With PBE, we obtain for Ca2F3Cl (R3m) (at 4 GPa) (remark: doubtful) a hole effective mass mh* harmonically averaged over directions of 1.963 m₀.